Simulation summary

We ran r²SCAN on tetragonal Ni$_{9}$Ta$_{2}$Zr (I4/mmm, #139) and found that its bulk modulus is 220 GPa.
We ran r²SCAN on MgP4 (P21/c) and found that its bulk modulus is 63 GPa.
When tetragonal Ni$_{2}$AcAs$_{2}$ (I4/mmm, #139) is calculated with BEEF-vdW, the energy of formation is -0.74 eV/atom.
We ran GGA-PBE on rhombohedral GeS (R3m, #160) and found that its density is 4.12 g/cm³ and its cohesive energy is 3.62 eV/atom. Measurements on GeS (Pnma) find a cohesive energy of 715 kJ/mol (heats of formation). Measurements on GeS (amorphous) find a density of 3.31 g/cm³.